Computed values

compound	symmetry	method	remark	ΔEf [eV per atom]
Ca4Cd2SbAsBi2	Cm	r2SCAN+SOC	doubtful: it includes the strain energy of another functional's geometry	-0.91
ThOsH6	R-3m, no. 166	HSE06	-	-0.49
Y2ZnGe3	P-6m2	r2SCAN	-	-0.67
ordered RbCd0.5Zn0.5P	P-6m2, no. 187	LDA	-	-0.38
MgPbF6	R-3, no. 148	optPBE-vdW	-	-2.68
Zn7Sb	P-6m2, no. 187	HSE06	-	0.13
CeSn3O8	Pm-3m, no. 221	optPBE-vdW	-	-2.02
VRuCuAu	Pmmm, no. 47	r2SCAN	doubtful	-0.04
zirconium diselenide (ZrSe2)	R-3m, no. 166	RPA@r2SCAN	-	-1.49
Rb2Na2HgAs2	R-3m, no. 166	PBEsol+SOC	-	-0.37
BaCu2InS4	I-42m, no. 121	r2SCAN	-	-0.96
PtPd2Mg	P4/mmm, no. 123	r2SCAN	-	-0.53